{"formula": "ClISc", "sg": "P1, no. 1", "xc": "rev-vdW-DF2", "remark": "doubtful: the average over energy may be far from the value at the Fermi level itself, and can even change the other way", "DOS within ~0.4 eV of E_F [states/eV per atom]": 0.703}